* Pt8In2Bi in P4/mmm: DFT-r2SCAN 5d orbital population per Pt atom (occupied states) 9.0, occupied Pt 5d band center relative to the Fermi level -3.10 eV, 5s orbital population per In atom (occupied states) 1.1, occupied In 5s band center relative to the Fermi level -6.69 eV, 5p orbital population per In atom (occupied states) 2.1, occupied In 5p band center relative to the Fermi level -4.77 eV
* P2Rh3 in P-4m2, no. 115: DFT-r2SCAN average Bader charge of Rh 0.00 e, average Bader charge of P -0.01 e